First-principles data

Pd-Al compound PdAl2 (Fm-3m), substitutional Pb impurity at the Al site (PbAl), site fraction 1/32 by LDA (remark: doubtful: it includes the strain energy of another functional's geometry) => substitution energy 1.22 eV
SnAg2Se2Te (Cm), substitutional As impurity at the Te site (AsTe), site fraction 1/6 by r2SCAN => substitution energy 0.64 eV
TiS (P-6m2), Te substituting for S, 1 in 27 by SevenNet-0 (machine-learned potential) => substitution energy 2.39 eV
GaIn4P2As3 (P1), substitutional N impurity at the P site (NP) (next to 1 Ga and 3 In), site fraction 1/6 by r2SCAN => substitution energy 1.26 eV